{"compound": "4H-SiC", "space_group": "P63mc", "method": "DFT (r2SCAN)", "shear elastic modulus [GPa]": 202, "Young's modulus of elasticity [GPa]": 468, "expt.": "Young's modulus = 440 GPa (4-layer polytype, ceramic, mixed 4H/6H, powder with 0.22 wt% O, 3.19 g/cm3); SiC (phase not stated): shear modulus = 168.3 GPa (298 K, sample density 3.128 g/cm3)"}
{"compound": "Ni₂MnTe₃", "space_group": "P2₁/m, no. 11", "method": "DFT (r2SCAN)", "calculated band gap E_g [eV]": 0.00}
{"compound": "Bi₂MnScO₆", "space_group": "C2/c, no. 15", "system": "(101)-oriented surface", "method": "DFT (r2SCAN)", "γ_surf [J m-2]": 0.89}
{"compound": "hexagonal antiperovskite Ba₃SbN", "space_group": "P6₃/mmc, no. 194", "method": "r2SCAN+rVV10", "volumetric mass density [g/cm^3]": 5.59, "signed distance to the hull of all other phases (positive above) [meV per atom]": -138, "cohesive energy [eV atom⁻¹]": 3.99}
{"compound": "ScCu2Si2", "space_group": "I4/mmm", "system": "(102) surface", "method": "DFT (r2SCAN)", "electron work function [eV]": 3.93}
{"compound": "ZrNbSe₄", "space_group": "P2/m, no. 10", "method": "r2SCAN+rVV10", "cell volume per atom [Å³ per atom]": 23.6}
{"compound": "CaHfGeO5", "space_group": "C2/c", "system": "(100) surface", "method": "DFT (r2SCAN)", "ionisation energy [eV]": 6.73}
{"compound": "CuNi₃O₆", "space_group": "Cmmm, no. 65", "method": "DFT (r2SCAN)", "bulk modulus [GPa]": 222}